Simulation summary

HSE06 on r2SCAN geometries gives an O atom (bonded to 1 In, 1 Ga and 1 Zn; 3.38 Å from the defect) at an O vacancy (charge 0; the missing O was bonded to 1 In, 1 Ga and 1 Zn; nearest metals Zn at 1.4 Å, Ga at 1.7 Å, In at 1.9 Å, Zn at 2.8 Å and Zn at 3.4 Å) in low-density non-crystalline InGaZnO4 (mass density 5.53 g/cm³) (remark: such values missed their lab check; a learned potential made the glass) a C_Q (e²qQ/h) of ¹⁷O of 5.43 MHz.